Computed values

We ran r2SCAN+D3(BJ)-ATM on a neutral S vacancy (site 4 of 5) in TiMo3S5Se3 in Cm (24-atom cell, from the pure elements) and found that its formation enthalpy is 3.52 eV.